| crystal | space group | functional | ρ [g/cm³] | decomposition energy ΔEd (compound minus competing phases) [meV per atom] | cohesive energy [eV atom⁻¹] |
|---|---|---|---|---|---|
| Mn2Na2Si2O7 | No. 5 | r2SCAN meta-GGA | 3.11 | 8 | 5.38 |